{"formula": "ZnHg4S2Te3", "sg": "R3m, no. 160", "xc": "PET-OMat-S (machine-learned potential)", "lowest ω_opt(Γ) (< 0 if imaginary) [1/cm]": 17.36}
{"formula": "Ag2ZnAsS4", "sg": "I-42m, no. 121", "xc": "SG4", "calculated band-gap energy [eV]": 0.00}
{"formula": "Cu2TlBSe4", "sg": "I-4, no. 82", "xc": "MS0", "remark": "doubtful: it includes the strain energy of another functional's geometry", "ΔE_mix vs. I-42d CuBSe2 and I-42d CuTlSe2 [meV atom⁻¹]": 40.71}
{"formula": "Ti3WCu2", "sg": "P4/mmm, no. 123", "xc": "PET-MAD-S 1.6 (machine-learned potential)", "lowest ω_opt(Γ) (< 0 if imaginary) [1/cm]": 92.17}
{"formula": "Nd2PtPdP2", "sg": "P-6m2, no. 187", "case": "constrained to the La2PtPdP2 lattice", "xc": "PBEsol+SOC", "N(E) within ~0.2 eV of E_F [states/eV per atom]": 2.864, "largest local spin magnetic moment μ_spin [μ_B]": 3.010, "largest orbital moment magnitude on any atom [μ_B]": 2.281}
{"formula": "HfZrGe2As2", "sg": "P4mm, no. 99", "xc": "DFT (PBEsol)", "bulk resistivity at room temperature [μΩ·cm]": 18.4}
{"formula": "Pb2AlTaO6", "sg": "Fm-3m", "xc": "hybrid DFT (HSE06)", "V/N [Å³ per atom]": 12.0}
{"formula": "Ag3VS2Se2", "sg": "Cmm2, no. 35", "case": "constrained to the Na3VS2Se2 lattice", "xc": "DFT (r2SCAN)", "calculated smallest direct gap [eV]": 1.004}
{"formula": "HgZn3S2Se2", "sg": "P3m1, no. 156", "xc": "hybrid DFT (HSE06)", "calculated smallest direct gap [eV]": 1.812}
{"formula": "CsRbLi2I4", "sg": "Imm2, no. 44", "xc": "DFT (PBEsol)", "V/N [Å³ per atom]": 39.7}
{"formula": "BaSrSc2Se6", "sg": "Cm", "xc": "DFT (r2SCAN)", "calculated smallest direct gap [eV]": 2.150}
{"formula": "marcasite-type RuN2", "xc": "DFT (r2SCAN)", "V/N [Å³ per atom]": 9.0}
{"formula": "Mn3Mo", "sg": "Immm, no. 71", "case": "(001) plane strained biaxially by -2.4%, remaining dimensions unchanged", "xc": "optB86b-vdW", "N(E) within ~0.2 eV of E_F [states/eV per atom]": 1.476, "mean carrier speed at the Fermi energy [10⁵ m/s]": 2.461, "spin polarization ratio near the Fermi energy [%]": 41.06, "largest local spin magnetic moment μ_spin [μ_B]": 1.315}
{"formula": "ordered RhSn1.5Ge0.5", "sg": "Fmm2, no. 42", "case": "constrained to the Rh2InSn3 lattice", "xc": "DFT (r2SCAN)", "N(E) within ~0.2 eV of E_F [states/eV per atom]": 0.394}
{"formula": "Ir2CuAl", "sg": "P4/mmm", "xc": "DFT (r2SCAN)", "bulk resistivity × MFP, basal plane [10⁻¹⁶ Ω m²]": 8.332, "ρλ along the c-axis [10⁻¹⁶ Ω m²]": 7.732}
{"formula": "FeNiP", "sg": "P-62m, no. 189", "case": "sheared by +1.8% between the [11-20] and [0001] axes", "xc": "SevenNet-l3i5 (machine-learned potential)", "remark": "without LO-TO splitting", "highest optical phonon frequency at Γ [1/cm]": 413}